Simulation summary

Sc(OH)Br2·5H2O (No. 2); r²SCAN+rVV10; electron effective mass m* 2.40 m_0
K3SnSe3 (No. 14); r²SCAN+rVV10; electron effective mass m* 1.30 m_0
C12H8Br2N2O2Ru (No. 7); r²SCAN+rVV10; electron effective mass m* 6.30 m_0
CaTi11O20 (No. 2); r²SCAN+U; electron effective mass m* 11.00 m_0
Li3VCl6 (No. 5); r²SCAN+U; electron effective mass m* 12.00 m_0
LiYAs2O7 (C2); r2SCAN meta-GGA; electron effective mass m* 0.56 m_0
K2AmTe3O12 (No. 166); r2SCAN meta-GGA; electron effective mass m* 5.70 m_0
Na2HgGaF8 (Cmmm); r2SCAN meta-GGA; electron effective mass m* 28.00 m_0
CaPuCl6 (R-3); r²SCAN+rVV10; electron effective mass m* 36.00 m_0
Ca3InN3 (No. 176); r2SCAN meta-GGA; electron effective mass m* 0.25 m_0
Li4ZrRuO6 (C2); r2SCAN meta-GGA; electron effective mass m* 5.20 m_0
ErBiW2O9 (Pnma); r2SCAN meta-GGA; electron effective mass m* 1.60 m_0
Ho(IO3)3 (No. 14); r2SCAN meta-GGA; electron effective mass m* 2.20 m_0
MnGeCl4 (C2/m); r²SCAN+U+rVV10; electron effective mass m* 0.75 m_0
Ac2ZrN2S2 (No. 139); r2SCAN meta-GGA; electron effective mass m* 0.34 m_0
KC2O4N5·2H2O (No. 1); r²SCAN+rVV10; electron effective mass m* 5.70 m_0